compound, space group, method, remark, result
CaPt4Ga2, "P4_2/mnm, No. 136", r²SCAN, -, rigidity modulus 52 GPa; Young modulus 142 GPa
α-MoB(001) on a cubic TiN(100) substrate, -, r2SCAN+rVV10, -, work of separation per unit area 3.43 J m-2; shortest nearest-neighbor distance across the interface 2.16 Å; contact potential V_c 1.98 eV
β-Ag2MoO4(110) on an orthorhombic CaSc2O4(001) substrate, -, r2SCAN+rVV10 with HSE06 band edges, -, valence band offset E_v(Ag2MoO4) − E_v(CaSc2O4) 0.0203 eV; conduction band offset E_c(Ag2MoO4) − E_c(CaSc2O4) -1.68 eV
4H-SiC with an a-Ca0.5La0.5O1.07N0.12 overlayer, -, r²SCAN, a learned potential made the glass, mass density of the insulator 4.38 g/cm^3; insulator ε_∞ 3.83